First-principles data

With DFT (r2SCAN), we obtain for VCr3 (space group Fm-3m) a plasma frequency of 5.18 eV, a rms Fermi velocity of 4.77 ×10⁵ m/s, a resistivity times mean free path of 9.54 ×10⁻¹⁶ Ω m² and a spin polarisation of current of -14 %. With DFT (r2SCAN), we obtain for Sc₂VFe₃ (space group P6₃/mmc) a plasma frequency of 2.95 eV, a rms Fermi velocity of 2.58 ×10⁵ m/s, a resistivity times mean free path of 17.1 ×10⁻¹⁶ Ω m², a lowest plasma frequency of 2.56 eV, a highest plasma frequency of 3.59 eV and a resistivity times mean free path along best axis of 11.9 ×10⁻¹⁶ Ω m².